formula  space group  case  method  remark  computed energy gap [eV]  experiment
EuRu2GaAs  I4mm  +1.5% biaxial strain in the (001) plane, other dimensions held  DFT (PBE)  -  0.0  -
Ti2ZrHfBa4O12  I4/mmm  (001) in-plane biaxial strain of +1%  DFT (PBEsol)  -  2.2  -
Al4CuAu  I422  +1% uniaxial deformation along [001]  PW91  -  0.0  -
FeNa2O3  Cmc21  -  DFT (PBEsol)  -  0.2  -
cinnabar mercury(II) telluride  -  -  DFT (r2SCAN)  -  0.9  HgTe (zincblende, F-43m): band gap 0.0 eV (298 K, zero-gap, direct)
ScNbSi2  Pmn21  +2.4% biaxial strain in the (010) plane  BLYP  -  0.0  -
ZnGa2Se4  I-4  on the lattice of CdGa2Se4  HSE06@PBE  -  2.0  unstrained ZnGa2Se4 (defect chalcopyrite, I-4): band gap 2.2 eV (298 K, approximate)
orthorhombic germanium(II) sulfide  -  -  HSE06@PBE  -  1.7  band gap 1.65 eV (orthorhombic, direct)
TiZrSn2O6  Pmm2  +3% uniaxial deformation along [001]  HSE03  doubtful: the step to a band edge, which was taken from another method's bands, may not hold here  2.6  -
MoW2O9  Cmmm  +1% uniaxial deformation along [010]  HSE06@PBE  -  1.8  -
La6ZnAlC2  P4/mmm  on the lattice of La6ZnInC2  DFT (LDA)  -  0.0  -
titanium(II) chloride (TiCl2)  P-3m1  1 GPa  DFT (LDA)  -  0.0  -